Simulation summary

orthorhombic Bi(NH2)S [Immm] / optB86b-vdW / chain–chain binding energy E_bind 431 meV/Å